Calculated properties

| Formula | Symmetry | Case | observed | Functional | Remark | Result |
|---|---|---|---|---|---|---|
| Ba5SrO2Se4 | C2/m | - | - | DFT-PBEsol | - | hole mass (harmonic mean over directions) 0.601 m_e; shear modulus (Hill average) 18.09 GPa; Young's modulus (Hill average) 46.02 GPa; Poisson's ratio (Hill average) 0.272; longitudinal speed of sound in a polycrystal 3.310 km/s |
| MnFeSn2 | Fm-3m | - | - | DFT-r2SCAN | - | lowest optical phonon at the zone centre (negative if imaginary) -46.05 cm⁻¹ |
| cubic BZO | - | uniaxial [001] strain of -1% | unstrained BaZrO3 (cubic, Pm-3m): density = 6.26 g/cm³ (theoretical (X-ray) density) | DFT-r2SCAN | - | density 6.212 g/cm³; mean distance to the nearest neighbour 2.268 Å; shortest distance from O to its first shell of neighbours 2.082 Å; longest distance from O to its first shell of neighbours 2.107 Å; mean transverse strain 0.215 % |
| InGa3NSb3 | Cm | - | - | MACE-MPA-0 (machine-learned potential) | without LO-TO splitting | highest zone-center phonon frequency 575 cm-1 |
| Ag3InGa2S6 | C2/m | - | - | DFT-r2SCAN | - | formation energy -0.51 eV/atom |
| W5Nb4 | C2/m | - | - | MACE-MPA-0 (machine-learned potential) | - | lowest optical phonon at the zone centre (negative if imaginary) 76.86 cm⁻¹ |
| Be2Si2N3Sb | C2 | - | - | DFT-PBEsol | - | volume 13.7 Å³/atom |
| CaCuGa2Ge | I4mm | - | - | r2SCAN+rVV10 | doubtful: it includes the strain energy of another functional's geometry | formation energy -0.44 eV/atom |
| Ni3Zn3Ge | R-3m | - | - | DFT-PBEsol | - | volume 12.8 Å³/atom |
| Li3YSc2S3Te3 | P31m | biaxially strained by +1.6% in the (10-10) plane | - | HISS | - | lowest optical phonon at the zone centre (negative if imaginary) 71.75 cm⁻¹ |
| RbCs4AuP2 | R-3m | - | - | DFT (LDA) | - | bulk modulus 23 GPa |
| Co3Al | Fm-3m | - | - | DFT-PBEsol | - | density of states within about 0.2 eV of the Fermi level 1.177 states/eV per atom; mean Fermi velocity 2.213 10⁵ m/s; spin polarisation near the Fermi level -64.00 %; largest spin moment on one atom 1.695 μB |
| Mo3TiC4 | Cmmm | - | - | MACE-MPA-0 (machine-learned potential) | - | volume 10.3 Å³/atom |
| Hf2Nb5 | R-3m | - | - | AM05 | - | density of states within about 0.2 eV of the Fermi level 1.528 states/eV per atom |
| B3AlAsSb3 | P3m1 | - | - | r2SCAN+SOC | - | density of states within about 0.2 eV of the Fermi level 0.143 states/eV per atom |
| AgHS | Aem2 | biaxially strained by -1.5% in the (100) plane | - | DFT (LDA) | doubtful: it relaxed to a cell whose proportions differ from the given one's by over 8% | energy relative to the unstrained cell 0.382 meV/atom; mean in-plane stress, positive in tension -0.265 GPa |